DFT results

| Compound | Space group | System | Method | Calculated E$_{g}$^dir [eV] |
|---|---|---|---|---|
| HfGeO4 | Cmmm | (100) surface, 12.9 Å film | PBE0@PBE | 3.839 |